| crystal | space group | case | functional | WF [eV] |
|---|---|---|---|---|
| RbCuTe2 | P4/nmm | (110) surface | r²SCAN+rVV10 | 4.2 |
| Hf3SiC2 | P63/mmc, #194 | (10-10) slab | r2SCAN | 3.4 |
| rhombohedral Al4C3 | - | (10-10) slab | r2SCAN | 4.8 |
| BaGe | Cmcm, #63 | (010) slab | r2SCAN | 1.6 |